When TiTaSi (Fddd) is calculated with r²SCAN, the resistivity times mean free path along worst axis is 34.1 ×10⁻¹⁶ Ω m².
When Y3CoZn (P-1) is calculated with r²SCAN, the resistivity times mean free path along worst axis is 68.6 ×10⁻¹⁶ Ω m².
When VWIr6 (P4/mmm) is calculated with r²SCAN, the resistivity times mean free path along worst axis is 10.8 ×10⁻¹⁶ Ω m².
When Nb2Ga3 (P4/m) is calculated with r²SCAN, the resistivity times mean free path along worst axis is 19.5 ×10⁻¹⁶ Ω m².
We ran r²SCAN on SrIn4 (C2/m) and found that its resistivity times mean free path along worst axis is 42.0 ×10⁻¹⁶ Ω m².
We ran r2SCAN+rVV10 on BaCa3Pt (Pmn21) and found that its resistivity times mean free path along worst axis is 61.5 ×10⁻¹⁶ Ω m².
We ran r²SCAN on SrPdGe2 (R-3m) and found that its resistivity times mean free path along worst axis is 33.7 ×10⁻¹⁶ Ω m².
We ran r²SCAN on ZrNbNiP (P21/m) and found that its resistivity times mean free path along worst axis is 35.8 ×10⁻¹⁶ Ω m².
We ran r2SCAN+rVV10 on Pd4AuTe8 (R-3m) and found that its resistivity times mean free path along worst axis is 21.2 ×10⁻¹⁶ Ω m².
When Ru2AgZn9 (P4/mmm) is calculated with r²SCAN, the resistivity times mean free path along worst axis is 24.5 ×10⁻¹⁶ Ω m².
We ran r²SCAN on La3Al4Ge2 (C2/m) and found that its resistivity times mean free path along worst axis is 39.6 ×10⁻¹⁶ Ω m².
We ran r²SCAN on BaPd2As2 (P4/mmm) and found that its resistivity times mean free path along worst axis is 39.4 ×10⁻¹⁶ Ω m².
When LaY2Ir9 (R-3m) is calculated with r²SCAN, the resistivity times mean free path along worst axis is 14.8 ×10⁻¹⁶ Ω m².
We ran r²SCAN on Zn3GaCr8S16 (R3m) and found that its resistivity times mean free path along worst axis is 70.0 ×10⁻¹⁶ Ω m² and its spin polarisation of current is 19 %.
When ordered LaPt2Sn1.5Ge0.5 (P-4m2) is calculated with r²SCAN, the resistivity times mean free path along worst axis is 44.2 ×10⁻¹⁶ Ω m².
When Y3Co7Al2 (R-3m) is calculated with r²SCAN, the resistivity times mean free path along worst axis is 30.2 ×10⁻¹⁶ Ω m².